First-principles data

crystal	case	functional	remark	result
polar o-phase Hf0.5Zr0.5O2 (Pca2_1) doped with La on 6.25% of cation sites, with 1.56% of the O sites vacant for charge compensation and a further 3.12% vacant uncompensated	zero external stress, random alloy modelled by one Hf15Zr15La2O61 SQS	r2SCAN+rVV10	-	Bader charge of La (average) 2.04 e; Bader charge of Hf (average) 2.70 e; Bader charge of Zr (average) 2.56 e; Bader charge of O (average) -1.36 e
Pca2_1 HfO2:(La,Gd) with 3.12% La and 3.12% Gd on the cation sublattice and 1.56% charge-compensating V_O on the O sublattice	zero external stress, random alloy modelled by one Hf30LaGdO63 SQS	r2SCAN+rVV10	-	Bader charge of La (average) 2.12 e; Bader charge of Hf (average) 2.73 e; Bader charge of Gd (average) 2.21 e; Bader charge of O (average) -1.37 e
HfO2 in the tetragonal P42/nmc structure with La replacing 6.25% of the cations, charge-balanced by vacancies on 1.56% of the O sites	ε_xx = ε_yy = -1% referred to the polar phase's (001) plane, this phase's own lowest-energy orientation, one SQS realization, Hf30La2O63	r2SCAN+rVV10	the tetragonal cell is distorted, and is tetragonal only on average	Bader charge of La (average) 2.15 e; Bader charge of Hf (average) 2.73 e; Bader charge of O (average) -1.37 e
La,Ce-codoped t-Hf0.5Zr0.5O2 (P42/nmc) with 12.5% La and 6.25% Ce on the cation sublattice and 3.12% of O sites vacant for charge compensation	zero external stress, random alloy modelled by one Hf13Zr13La4Ce2O62 SQS	r2SCAN+rVV10	the tetragonal cell is distorted, and is tetragonal only on average	Bader charge of La (average) 2.15 e; Bader charge of Hf (average) 2.72 e; Bader charge of Zr (average) 2.69 e; Bader charge of Ce (average) 2.41 e; Bader charge of O (average) -1.35 e
non-polar orthorhombic (Pbcn) Hf0.5Zr0.5O2 with La on 12.5% of the cation sites and F on 6.25% of the anion sites	stress-free, one quasi-random Hf14Zr14La4O60F4 cell	r2SCAN+rVV10	-	Bader charge of La (average) 2.18 e; Bader charge of Hf (average) 2.73 e; Bader charge of Zr (average) 2.69 e; Bader charge of F (average) -0.82 e; Bader charge of O (average) -1.35 e
antipolar Pbca-HfO2 with 6.25% of the host cations replaced by lanthanum and 1.56% of the oxygen sites left vacant to compensate	zero external stress, random alloy modelled by one Hf30La2O63 SQS	r2SCAN+rVV10	-	Bader charge of La (average) 2.13 e; Bader charge of Hf (average) 2.73 e; Bader charge of O (average) -1.36 e
La,F-codoped t-ZrO2 (P42/nmc) with 6.25% La on the cation sublattice and 3.12% F on the anion sublattice	zero external stress, random alloy modelled by one Zr30La2O62F2 SQS	r2SCAN+rVV10	-	Bader charge of La (average) 2.16 e; Bader charge of Zr (average) 2.69 e; Bader charge of O (average) -1.35 e; Bader charge of F (average) -0.80 e
tetragonal (P42/nmc) Hf0.5Zr0.5O2 with La on 6.25% of the cation sites and compensating vacancies on 1.56% of the O sites	clamped to the polar phase's (111) plane at -2% biaxial strain, in its own lowest orientation, one quasi-random Hf15Zr15La2O63 cell	r2SCAN+rVV10	the tetragonal cell is distorted, and is tetragonal only on average	Bader charge of La (average) 2.15 e; Bader charge of Hf (average) 2.72 e; Bader charge of Zr (average) 2.68 e; Bader charge of O (average) -1.36 e
P21/c ZrO2 co-doped with 3.12% La and 3.12% Gd on the cation sublattice, charge-compensated by vacancies on 1.56% of O sites	zero external stress, random alloy modelled by one Zr30LaGdO63 SQS	r2SCAN+rVV10	-	Bader charge of La (average) 2.13 e; Bader charge of Zr (average) 2.68 e; Bader charge of Gd (average) 2.20 e; Bader charge of O (average) -1.34 e
polar orthorhombic (Pca21) Hf0.5Zr0.5O2 with La on 3.12% of the cation sites and F on 1.56% of the anion sites	zero external stress, random alloy modelled by one Zr16Hf15LaO63F SQS	r2SCAN+rVV10	-	Bader charge of La (average) 2.17 e; Bader charge of Hf (average) 2.73 e; Bader charge of Zr (average) 2.69 e; Bader charge of O (average) -1.36 e; Bader charge of F (average) -0.81 e
HfO2 in the tetragonal P42/nmc structure with La replacing 12.5% of the cations, charge-balanced by vacancies on 3.12% of the O sites	ε_xx = ε_yy = -2% referred to the polar phase's (001) plane, this phase's own lowest-energy orientation, one SQS realization, Hf28La4O62	r2SCAN+rVV10	the tetragonal cell is distorted, and is tetragonal only on average	Bader charge of La (average) 2.14 e; Bader charge of Hf (average) 2.72 e; Bader charge of O (average) -1.37 e
HfO2:(La,Ta) in the polar Pca2₁ phase, on 6.25% and 6.25% of cation sites respectively	(001) epitaxial film, -2% biaxial strain, alloy modeled by one Hf28La2Ta2O64 SQS	r2SCAN+rVV10	-	Bader charge of La (average) 2.14 e; Bader charge of Hf (average) 2.72 e; Bader charge of Ta (average) 3.04 e; Bader charge of O (average) -1.35 e